crystal & symmetry & functional & formation enthalpy [eV per atom] & observed \\
\hline
PbBiVO$_{5}$ & C2/m & DFT-r2SCAN & -1.9 & - \\
CsPd$_{4}$Te$_{2}$ & Cmmm & DFT-r2SCAN & -0.5 & - \\
GeIrO$_{4}$ & Cmmm & DFT-HSE06 & -1.2 & - \\
Ni$_{2}$PtGa$_{3}$ & Cmmm & DFT-r2SCAN & -0.5 & - \\
magnesium tetraboride (MgB$_{4}$) & C2/m & r2SCAN+rVV10 & -0.2 & MgB4 (Pnma): formation enthalpy = -105.1 kJ/mol (298 K) \\
Ta$_{3}$Pt$_{2}$B$_{4}$ & Immm & DFT-r2SCAN & -0.8 & - \\
OsRh$_{2}$Ir$_{3}$ & Cmmm & DFT-r2SCAN & 0.0 & - \\
Ra$_{2}$Bi$_{2}$O$_{7}$ & Imma & r2SCAN+rVV10 & -1.8 & - \\
Co$_{3}$Pd & R-3m & DFT-r2SCAN & 0.1 & - \\
Pb26BeS27 & P3m1 & r2SCAN+rVV10 & -0.7 & - \\
Ba2TiO3(TeO3) & R3 & DFT-r2SCAN & -2.7 & - \\
Ba$_{2}$NbN$_{3}$ & C2/c & DFT-HSE06 & -1.1 & - \\